Simulation summary

Compound & Space group & Case & Functional & Remark & Average DOS within approximately ±0.2 eV of the Fermi level [states/eV per atom] \\
\hline
KAgCl3 & #167 & relaxed from R-3c & SCAN+rVV10 & - & 0.259 \\
Nb3ZnIn2 & #123 & at a pressure of 12 GPa & TM & doubtful & 0.392 \\
La3RuSn & #221 & - & LDA (VWN) & - & 0.602 \\
LaOs2Hg2C & #123 & at the lattice parameters of LaOs2Zn2C & r²SCAN & - & 0.461 \\